Computed values

1. In cluster (n = 4) deposited on α-cristobalite SiO₂(101) with 4.9 Q³ (single) silanols per nm², lowest-energy structure found, unreacted with the surface: HSE06+D3(BJ)//r2SCAN+rVV10 (remark: the same calculation in r2SCAN+rVV10 missed its lab check; a larger cell may hold a lower, longer shape; the flat form isn't level) binding energy per atom against isolated adatoms (positive if bound) 0.77 eV, binding energy per atom against free atoms (positive if bound) 1.53 eV, energy to split into adsorbed clusters of 2 and 2 atoms 1.57 eV
2. 2-atom Ru cluster on TiN(111) capped by 1 ML NH occupying the N sites of the following layer, lowest-energy structure found, unreacted with the surface: r2SCAN+rVV10 (remark: this method missed its lab check; rests on an intact structure that is metastable against reacting with the surface; an idealized termination) binding energy per atom against isolated adatoms (positive if bound) -0.13 eV, energy to detach one atom as an isolated adatom -0.25 eV, energy per atom relative to the bulk metal 3.87 eV, binding energy per atom against free atoms (positive if bound) 2.80 eV
3. Rh2 cluster on freestanding monolayer MoS₂ with one in 16 top S atoms missing, lowest-energy structure found, unreacted with the surface: r2SCAN+rVV10 (remark: this method missed its lab check; each separated part has a vacancy of its own) binding energy per atom against isolated adatoms (positive if bound) -0.61 eV, energy to detach one atom as an isolated adatom -1.22 eV
4. Mo_5 on fully CH₃-terminated Si(111) (one CH₃ on each top Si atom), lowest-energy structure found, unreacted with the surface: rev-vdW-DF2 (remark: the same calculation in r2SCAN+rVV10 missed its lab check; an atom lies within the surface; includes the cost of raising sunken adatoms to the surface; rests on an intact structure that is metastable against reacting with the surface) binding energy per atom against isolated adatoms (positive if bound) 0.91 eV